Computed values

[r2SCAN+rVV10] hydroxylated α-Al₂O₃(0001) with a bridging OH density of 15.3 nm⁻², band of the bend of OH bonded to two Al (the 4th highest in wavenumber of 4 such; one mode per cell) at the reacting site after the step O-H* + MoOCl4 → O-MoOCl3* + HCl, cell area 1.4 nm² (remark: not checked against measurements; the product may have lower forms; less sure, as it couples to atoms that were held): absolute IR intensity A per cell (E-field perpendicular to the surface) = 13 km/mol
[scalar-relativistic PBE0] Cs + Hf system (two neutral atoms in free space), lowest state found, referenced to the free atoms (remark: not checked against measurements; lacks spin-orbit coupling, which matters here): two-body interaction energy at 2 Å separation = 7.047 eV, two-body interaction energy at 2.2 Å separation = 3.212 eV, two-body interaction energy at 2.4 Å separation = 1.364 eV, two-body interaction energy at 2.6 Å separation = 0.443 eV, two-body interaction energy at 2.8 Å separation = -0.038 eV, two-body interaction energy at 3 Å separation = -0.286 eV
[ωB97M-V/SMD//B3LYP-D4] first transition state in the aqueous cleavage of the Si-C bond of SiF3-CH3 (a cluster model of a low-k organosilicate) by HF, 6 further explicit waters, etchant at 1 mol/L, associative path; at this point: Si-F forms and H transfer: Si-C WBO (bond to leaving group) = 0.84, q_IAO(central Si) = 1.99 e, charge of the departing C atom in the intrinsic atomic orbital basis = -0.95 e, Wiberg index for the partially formed Si-F bond = 0.10
[r2SCAN+rVV10 with HSE06 band edges + a hydrogenic model with r2SCAN's band mass] trigonal Te, Liᵢ, best-case growth conditions for incorporation, μ_Li = -1.77 eV with the elemental standard state as zero (remark: an unsure finite-size correction; a lower state may be missing; not checked against measurements): defect formation energy ΔHD,q (q = 0, EF = EV) = 1.03 eV
[LAK on r2SCAN geometries] a-InGaZnO₄ at a low density of 4.75 g/cm³, Ga atom (bonded to 4 O; 3.29 Å from the defect) at interstitial H (charge -1; as H on metal; nearest metals Ga at 1.6 Å, Zn at 2.4 Å, Ga at 3.3 Å, Zn at 3.4 Å and Zn at 3.5 Å) (remark: such values missed their lab check; a learned potential made the glass; usually not the lowest form at this charge): ⁷¹Ga quadrupolar coupling constant C_Q = -18.2 MHz
[LC-ωPBE-D3(BJ)/SMD//B3LYP-D4] reaction of the F⁻ anion with SiH₂(OH)–Ge(GeH₃)₃ (model compound for SiGe) that cleaves the Si–Ge linkage in water, 3 additional explicit H₂O, etchant at 1 mol L⁻¹, associative reaction path (remark: this method missed its lab check): relative Gibbs energy of the post-reaction complex (25 °C, separated reactants as zero) = -20.2 kJ/mol
[r2SCAN+rVV10//rev-vdW-DF2] reaction Rh(C2H4)(Cp)* → Rh(Cp)* + C2H4* on Rh(211) (remark: the same calculation in rev-vdW-DF2 missed its lab check; the slab's lower magnetic state isn't used): ETS − EIS, with the adsorbed reactant as initial state = 0.31 eV
[rev-vdW-DF2//r2SCAN+rVV10] amorphous SiO₂ surface with an OH density of 4.1 nm⁻², reaction [C4H12NSi]* + Ru(cymene)(chd) → [C4H12NSi]Ru(cymene)* + chd (Ru(cymene)(chd) = (1,3-cyclohexadiene)(p-cymene)ruthenium) at a full inhibitor layer of bis(dimethylamino)dimethylsilane (bound by SiMe2(NMe2)2 + H* → SiC4H12N* + C2H7N; 2.1 per nm²), less one molecule per cell,, 1.45 nm² supercell (remark: not checked against measurements; one patch of a glass that a learned potential made; other bonds change too; the reference layer relaxed to a lower form; the separated products may be too high; the slab has a lower form): reaction energy between isolated reactants and isolated products = 1.40 eV
[r2SCAN+rVV10 on rev-vdW-DF2 geometries] bare Cu(111), ordered monolayer of the alcohol C8H18O (R-OH → RO* + ½ H2, R = octyl), 3.64 molecules per nm², 1 per cell (remark: not checked against measurements): average reaction energy per adsorbate (uncoated surface and gas as reference, negative = favourable) = -1.05 eV, WF of the uncoated surface = 4.95 eV
[B2GP-PLYP-D3(BJ)//ωB97X-D3(BJ)] cleavage of the OsCl₄–O bond in gas-phase OsOCl₄ (remark: not checked against measurements; a ground state's spin is unsure): BDE at 0 K = 5.16 eV
[r2SCAN ΔSCF] TiN(001)–amorphous Al₂O₃–TiN(001) junction with O added at an areal density of 5.2 nm⁻², added O atom (bonded to 5 Ti at 2.06 to 2.25 Å; in the electrode's outer plane) at O on N's site (in the electrode's outer plane) in a stack (remark: atoms' shifts narrowly missed their lab check; one small model of the interface; the stack has a lower, rebuilt form; the shift's zero is unsure by a few tenths of an eV): O 1s core-level shift relative to the mean binding energy 3 to 5.5 Å from the metal in defect-free amorphous Al₂O₃ = -0.15 eV
[GGA-PBEsol] anatase-type TiO₂ with Ce occupying 3 of the Ti sites in 8 formula units, single SQS, zero stress, space group P1, ideal anatase axes with a ≤ b (remark: the same calculation in r2SCAN+rVV10 missed its lab check; the anatase cell is probably only metastable; the anatase cell is partly reconstructed; functionals give different forms of the anatase cell; functionals disagree on how polar it is): soft-mode frequency (E ∥ a) = 410 1/cm, b-axis soft-mode frequency = 418 1/cm, c-axis soft-mode frequency = 143 1/cm, fraction of the a-axis ionic permittivity due to the soft mode = 0.14, Δε_soft/ε_ion along b = 0.17, soft-mode share of the c-axis lattice permittivity = 0.11
[r2SCAN+rVV10] isolated Pd atom on defective free-standing ML 1H-WSe₂ (one V_Se, upper Se sublayer), adsorption geometry, approach from the underside (remark: this method missed its lab check): z (mid-plane of the sheet = 0) = -2.96 Å
[LAK + Landauer transport] antiphase boundary on (0 1 1) with displacement vector 1/2[1 0 0] in fluorite CoSi2 (remark: the same calculation in r2SCAN missed its lab check on pure metals' clean boundaries): area-normalized resistance = 1.30 fΩ m², average probability of electron reflection = 50.7 %, Landauer conductance per unit cross-sectional area = 0.3910 ×10¹⁵ S/m²
[DFT-LDA] Sc-doped polar orthorhombic ZrO₂ (Pca2₁) with Sc on 12.5% of cation sites and charge-compensating vacancies on 3.12% of O sites, zero stress, single Zr₂₈Sc₄O₆₂ SQS, single domain, axis 1 ∥ long axis, axis 3 ∥ P (fluorite reference) (remark: not checked against measurements; the polar phase is strongly distorted): piezoelectric coefficient e31 = 3.92 C/m², piezoelectric coefficient e32 = -1.09 C/m², piezoelectric coefficient e15 = 0.40 C/m², piezoelectric coefficient e24 = 1.24 C/m²
[PBE0-D3(BJ)//ωB97X-D3(BJ)] gas-phase dissociative ionization e⁻ + InMe2Et → InMeEt⁺ + CH3 + 2 e⁻ (remark: not checked against measurements): 0 K thermochemical limit for the reaction = 8.30 eV
[r2SCAN-D4/SMD//B3LYP-D4] Si–O bond cleavage in the silicon oxynitride cluster model Si(NH₂)₂(OH)-OSiH₃ by H₃PO₄ in aqueous solution, 3 additional explicit H₂O, etchant at 1 mol L⁻¹, associative reaction path (remark: this method missed its lab check; probably overstates the barrier, as another protonated group would leave first; a lower path may exist): maximum Gibbs energy rise from the reactants or any minimum to a later transition state at 25 °C = 74.8 kJ/mol, log10 of the Eyring rate constant per bond (s⁻¹) at 25 °C and 1 M etchant = -0.3
[r2SCAN+rVV10] Co_5 on O-terminated TiN(111), O filling every site of the next N layer, not reacted with the substrate (remark: this method missed its lab check; an idealized termination): energy of the heaped or upright form less the flat-lying form = -0.38 eV
[PBEsol ΔSCF on r2SCAN+rVV10 geometries] adsorbate-free Ru (0001) facet, C atom (in C14H17Ru; bonded to H, 2 C and Ru, and to 2 Ru of the surface) of the adsorbed product of the step Ru(EtCp)2 → C14H17Ru* + H* (Ru(EtCp)2 dissociates at a C-H bond of an ethyl's CH3), surface coverage 0.99 nm⁻² (remark: its lab check passed, but had no case like this; the product may have lower forms): C 1s core-electron binding energy (CEBE) from EF on a scale anchored to one measured line = 285.48 eV
[r2SCAN+rVV10//rev-vdW-DF2] sublimation 1/2 Zr2(C8H13O3)2(OiPr)6(s) → ZrC17H34O6(g) (C8H13O3 has SMILES CC([O-])=CC(=O)OC(C)(C)C), molecular crystal, SG P1̄, 2 f.u./primitive cell (remark: the same calculation in rev-vdW-DF2 missed its lab check on differences between like compounds): static-lattice sublimation energy = 192.0 kJ/mol, ΔH_sub(298 K) = 188.0 kJ/mol
[ωB97M-V//r2SCAN+rVV10] tBuOH adsorbed on a free monolayer of MoS2, not dissociated, surface concentration 0.72E14 cm-2 (remark: not checked against measurements): binding energy to the surface (negative if bound) = -0.40 eV
[HSE06 on r2SCAN geometries] non-crystalline In–Ga–Zn oxide with [In]:[Ga]:[Zn] = 1:4:1, O atom (bonded to 1 In, 1 Ga and 2 Zn; 3.59 Å from the defect) at an O vacancy holding one H (charge -1; as H on metal; the missing O was bonded to 1 In and 2 Ga; nearest metals Ga at 1.4 Å, In at 1.9 Å, Ga at 2.1 Å, In at 3.4 Å and Ga at 3.5 Å) (remark: such values missed their lab check; a learned potential made the glass; metals trap two of the electrons, and in HSE06 such forms are almost never as stable as charge +1): oxygen-17 quadrupolar coupling C_Q = -3.62 MHz
[PBEsol + transition-state theory with r2SCAN vibrations] Os₂Al₃ (I4/mmm), Os on Al's site paired with one Al vacancy (remark: the same calculation in r2SCAN missed its lab check on diffusion in compounds; its lowest form is Os vacancy plus 2 × Os on Al's site; a lower path may exist; uses lower magnetic states in which it wasn't relaxed): log10 of the defect diffusion coefficient along the c axis in cm²/s at 300 °C = -27.2
[r2SCAN-D4/SMD//B3LYP-D4] the aqueous cleavage of the Si-Si bond of Si(OH)-Si at a corner of a ten-atom cage cut from silicon and capped with H, as on a (111) face (a cluster model of silicon) by F⁻, 3 further explicit waters, etchant at 1 mol/L, associative path (remark: this method missed its lab check; the change with temperature is unreliable): log10 of the Eyring rate constant per bond (s⁻¹) at 80 °C and 1 M etchant = 2.6
[transition-state theory on HSE06-D3(BJ)//r2SCAN+rVV10] amorphous Si₃N₄ surface with 4.3 NH₂ nm⁻² and 4.3 NH nm⁻², reaction [C2H3O2]* + HfCl4 → Cl* + [C2H3O2]HfCl3 at a full inhibitor layer of acetic acid (bound by AcOH + NH2* → C2H3O2* + NH3; 4.3 per nm²), 1.16 nm² slab cell, gas phase at 10 Pa (remark: not checked against measurements; its edge-sharing tetrahedra may be unusually reactive; one patch of a glass that a learned potential made; the slab has a lower form; with estimated vibrations): log10 of the site-normalised net rate (s⁻¹) at 150 °C, parallel reactions not considered = -22.0, log10 of the site-normalised net rate (s⁻¹) at 250 °C, parallel reactions not considered = -15.3, log10 of the site-normalised net rate (s⁻¹) at 350 °C, parallel reactions not considered = -10.8
[B3LYP-D4/C-PCM] intermediate 2 of the aqueous Si(OSiH₃)F₂-OSiH₃ + HF reaction (Si-O bond breaking, cluster model of SiO₂), 4 further explicit waters, etchant at 1 mol/L, associative path; at this point: adduct: distance between the central Si and the leaving O = 1.768 Å
[PBE0-D3(BJ)//ωB97X-D3(BJ)] gaseous Me2CO, name: acetone: vertical IE = 9.55 eV, adiabatic ionization energy (AIE) = 9.42 eV
[RPBE] Co (Fm3̄m), Fᵢ, ferromagnetic host, a further low-energy position, fluorine adjacent to 6 cobalt atoms, 1.78 Å from the closest cobalt site of the undistorted lattice: Bader charge on F = -0.78 e, QTAIM atomic basin volume of F = 7.7 Å^3, local magnetic moment on F = 0.14 Bohr magnetons, total magnetic moment difference M_defect − M_perfect = 0.2 Bohr magnetons
[PBEsol on HSE06 geometries] Si-I, Au_Si-Cᵢ, charge -2, spin 1/2, about Cs symmetry, nucleus: Si with 4 Si at 2.33 to 2.37 Å, 3.29 Å from the atom with the most spin, mean of 2 alike (remark: another electronic state than HSE06's; the isotropic part lacks core polarization): ²⁹Si isotropic hyperfine coupling constant = -32.9 MHz, silicon-29 dipolar hyperfine coupling constant (A∥ − A_iso)/2 = -1.06 MHz
[r2SCAN meta-GGA] InGaZnO₄ (space group R3m) with 6.25% Sn substitution on the Ga sublattice (7.7×10²⁰ cm⁻³), gallium and zinc occupying different crystal layers, neutral dopant superlattice, r2SCAN cell parameters of the undoped host, SOC excluded (remark: the same calculation in HSE06 missed its lab check): electron optical mass parallel to c for the rigid-band host at equal carrier concentration = 0.395 m₀, conductivity effective mass perpendicular to c (pristine host, rigid-band model, same electron density) = 0.389 m₀
[PBE0-D3(BJ)] the gas-phase reaction RhCl(PF3)2 → RhCl(PF3) + PF3: length of the Rh-P bond to the dissociating ligand before dissociation = 2.137 Å, total Wiberg-Mayer bond order to the leaving ligand = 0.85, relaxed force constant (1/compliance constant) of the scissile bond = 255 N/m, QTAIM charge of the leaving ligand in the reactant = 0.12 e, electronic dissociation energy to frozen fragments = 244 kJ/mol
[PBEsol on rescaled r2SCAN geometries] Mo (Im3̄m), free-standing 0.16 nm thick (100) film, conduction along [011] at 300 K, thickness of 1 atomic plane (remark: not checked against measurements; the relaxation wasn't fully converged): Sharvin conductance per unit width with EF shifted by -0.2 eV = 4.35 G₀/nm, Sharvin conductance per unit width with EF shifted by -0.1 eV = 4.29 G₀/nm, Sharvin conductance per unit width with EF shifted by +0.1 eV = 5.52 G₀/nm, Sharvin conductance per unit width with EF shifted by +0.2 eV = 5.85 G₀/nm